Calculated properties

formula; symmetry; functional; result
chromium manganese rhodium germanide CrMnRhGe; F4̄3m; DFT (r2SCAN); "mean Bader charge (Cr) 0.59 e; mean Bader charge (Mn) 0.59 e; mean Bader charge (Rh) -0.91 e; mean Bader charge (Ge) -0.27 e"
niobium ruthenium germanide Nb₂Ru₃Ge₂; R3m; DFT (r2SCAN); "mean Bader charge (Nb) 1.33 e; mean Bader charge (Ru) -0.82 e; mean Bader charge (Ge) -0.11 e"
Cs3Bi2UTe6; C2/m; r2SCAN+rVV10; "mean Bader charge (Cs) 0.75 e; mean Bader charge (Bi) 0.89 e; mean Bader charge (U) 1.73 e; mean Bader charge (Te) -0.96 e"
potassium lanthanum chromium oxide KLaCr₂O₈; P2₁/c; DFT (r2SCAN); "mean Bader charge (K) 0.90 e; mean Bader charge (La) 2.29 e; mean Bader charge (Cr) 2.19 e; mean Bader charge (O) -0.95 e"
Ba2HfTcO6; Fm-3m; DFT (r2SCAN); "mean Bader charge (Ba) 1.58 e; mean Bader charge (Hf) 2.64 e; mean Bader charge (Tc) 2.12 e; mean Bader charge (O) -1.32 e"
C₄H₃NO₃; P2₁/c; r2SCAN+rVV10; "mean Bader charge (C) 1.03 e; mean Bader charge (H) 0.28 e; mean Bader charge (O) -1.21 e; mean Bader charge (N) -1.35 e"
Mg5Ag2Ga12; C2/m; DFT (r2SCAN); "mean Bader charge (Mg) 1.54 e; mean Bader charge (Ag) -0.56 e; mean Bader charge (Ga) -0.55 e"
LuCo2Ge2; I4/mmm; DFT (r2SCAN); "mean Bader charge (Lu) 1.70 e; mean Bader charge (Co) -0.28 e; mean Bader charge (Ge) -0.57 e"
C₁₃H₉CuN₃O₃S₂; P1̄; r2SCAN+rVV10; "mean Bader charge (Cu) 1.15 e; mean Bader charge (C) 0.19 e; mean Bader charge (O) -1.39 e; mean Bader charge (N) -1.35 e; mean Bader charge (H) 0.11 e; mean Bader charge (S) 1.82 e"
Sc₆Si₂Se₃S; C2/m; DFT (r2SCAN); "mean Bader charge (Sc) 1.62 e; mean Bader charge (Si) -1.93 e; mean Bader charge (Se) -1.43 e; mean Bader charge (S) -1.56 e"
CsAgIn2I8; P-3; r2SCAN+rVV10; "mean Bader charge (Cs) 0.86 e; mean Bader charge (Ag) 0.41 e; mean Bader charge (In) 1.13 e; mean Bader charge (I) -0.44 e"
mercury manganese fluoride HgMnF₂; R3̄m; r2SCAN+U+rVV10; "mean Bader charge (Hg) 0.02 e; mean Bader charge (Mn) 1.64 e; mean Bader charge (F) -0.83 e"
calcium rhodium silicide Ca₂RhSi; R3m; r2SCAN+rVV10; "mean Bader charge (Ca) 1.03 e; mean Bader charge (Rh) -1.92 e; mean Bader charge (Si) -0.14 e"
scandium platinum oxide Sc₆Pt₂O; P2₁/c; DFT (r2SCAN); "mean Bader charge (Sc) 1.35 e; mean Bader charge (Pt) -3.26 e; mean Bader charge (O) -1.56 e"
C₁₇H₁₁Cl₂N₃O; P1̄; r2SCAN+rVV10; "mean Bader charge (C) 0.21 e; mean Bader charge (H) 0.10 e; mean Bader charge (O) -1.17 e; mean Bader charge (N) -0.98 e; mean Bader charge (Cl) -0.24 e"
francium radium phosphide FrRaP; Pnma; r2SCAN+rVV10; "mean Bader charge (Fr) 0.63 e; mean Bader charge (Ra) 1.27 e; mean Bader charge (P) -1.90 e"
zirconium tantalum aluminum boride Zr₂TaAlB₈; P6/mmm; DFT (r2SCAN); "mean Bader charge (Zr) 1.57 e; mean Bader charge (Ta) 1.57 e; mean Bader charge (Al) 2.35 e; mean Bader charge (B) -0.88 e"
Fe-Ni-Ir compound Fe₆NiIr; Cmmm; DFT (r2SCAN); "mean Bader charge (Fe) 0.26 e; mean Bader charge (Ni) -0.30 e; mean Bader charge (Ir) -1.26 e"
strontium tin sulfide SrSn₂S₄; Pnma; r2SCAN+rVV10; "mean Bader charge (Sr) 1.57 e; mean Bader charge (Sn) 1.37 e; mean Bader charge (S) -1.08 e"
Ca₂CoSi₂O₇; P4̄2₁m; r2SCAN+U; "mean Bader charge (Ca) 1.66 e; mean Bader charge (Co) 1.38 e; mean Bader charge (Si) 3.30 e; mean Bader charge (O) -1.61 e"
Ca-La-In-Al compound CaLaInAl; F4̄3m; DFT (r2SCAN); "mean Bader charge (Ca) 1.31 e; mean Bader charge (La) 1.16 e; mean Bader charge (In) -1.26 e; mean Bader charge (Al) -1.21 e"
Ti-Ru-Ga compound Ti₂Ru₄Ga₃; P3̄m1; DFT (r2SCAN); "mean Bader charge (Ti) 1.43 e; mean Bader charge (Ru) -0.88 e; mean Bader charge (Ga) 0.22 e"
cesium cadmium zinc fluoride Cs₂CdZn₃F₁₂; R3̄m; DFT (r2SCAN); "mean Bader charge (Cs) 0.95 e; mean Bader charge (Cd) 1.56 e; mean Bader charge (Zn) 1.68 e; mean Bader charge (F) -0.71 e"
Y-Au-Zn compound YAu₃Zn₃; R3̄; DFT (r2SCAN); "mean Bader charge (Y) 1.79 e; mean Bader charge (Au) -0.90 e; mean Bader charge (Zn) 0.31 e"